1. pristine (-111) facet of m-HfO2, O atom (bonded to H and O; donating an H bond to O) of intact adsorbed H2O2, surface coverage 0.76 nm⁻²: r²SCAN ΔSCF on r²SCAN+rVV10 geometries (remark: its lab check passed, but had no case like this; at best metastable, as a reacted form is lower; less sure, as electrons probably drifted into a level that the hole pulls down) O 1s binding energy (referenced to the vacuum level of the adsorbate-free surface, calibrated to one measured line) 538.14 eV, O 1s chemical shift referenced to the substrate's own O 1s line 2.66 eV, screening component of the substrate-referenced oxygen 1s binding-energy shift 1.18 eV